[ωB97M-V/SMD//B3LYP-D4] oxidation of the Si-H bond of Si(OSiH3)2(SiH3)-H by H2O2 in aqueous NH3-containing solution, Si(OSiH3)2(SiH3)-H modelling native SiOx on Si, microsolvated by 3 additional waters, 1 M etchant with its components preassociated, oxidation via a stepwise route (remark: this method missed its lab check): free energy of the pre-reaction complex with respect to the isolated reactants at 25 °C = 33.1 kJ/mol, relative Gibbs energy of TS1 (Si-O bond forming and H transfer, 25 °C, separated reactants taken as zero) = 39.1 kJ/mol, ΔG(INT) vs. separated reactants (adduct, 25 °C) = 22.2 kJ/mol, ΔG(separated reactants → product complex) at 25 °C = -434.5 kJ/mol
[r2SCAN+rVV10 on rescaled r2SCAN geometries] W (tungsten) in Pm-3n, S interstitial defect, p(S2) = 1 bar, compound formation neglected (remark: not checked against measurements): log₁₀ solubility of S (S/host atomic ratio) at 100 °C = -49.9, log₁₀ solubility of S (S/host atomic ratio) at 400 °C = -30.1, log₁₀ solubility of S (S/host atomic ratio) at 800 °C = -20.8
[r2SCAN] amorphous phase of In-Ga-Zn-O with 3:2:1 cation stoichiometry, O atom (bonded to 1 In, 1 Ga and 2 Zn; 3.01 Å from the defect) at interstitial H (charge -1; as a hydroxyl; nearest metals Ga at 2.4 Å, Ga at 2.5 Å, In at 2.6 Å, In at 2.9 Å and Ga at 3.3 Å) (remark: such values missed their lab check; a learned potential made the glass; metals trap two of the electrons, and in HSE06 such forms are almost never as stable as charge +1): C_Q(¹⁷O) = -2.33 MHz, electric-field-gradient (EFG) asymmetry η = 0.28
[r2SCAN+rVV10 + harmonic transition-state theory on rescaled r2SCAN geometries and vibrations] NbC (niobium carbide) in Fm-3m, F diffusing interstitially, F on the C sublattice in equilibrium, displaced C ejected, ambient 1 bar of F2, dilute-limit, compound formation neglected (remark: not checked against measurements; the defect's cell may have distorted, which slightly raises its energy; one saddle of the network is mostly a move of host atoms, with an assumed prefactor): log10 permeability in atoms/(m·s) at 100 °C = -27.5, log10 permeability in atoms/(m·s) at 400 °C = -7.4, log10 permeability in atoms/(m·s) at 800 °C = 2.1